Computed values

## gas-phase ion-pair formation e⁻ + Y(NMe2)2(OH) → Y(NMe2)2⁺ + OH⁻ + e⁻
CCSD(T)//ωB97X-D3(BJ) results
remark: not checked against measurements
minimum energy thermochemically required for the reaction at 0 K: 8.86 eV